HSE06 gives GaTeCl (space group Pnnm, #58) a calculated minimum vertical gap between the valence and conduction bands of 3.16 eV and a calculated fundamental gap including spin–orbit effects of 2.91 eV.

r2SCAN predicts that the (001) surface plane of β-zirconium monosilicide has an E_surf of 1.86 J/m².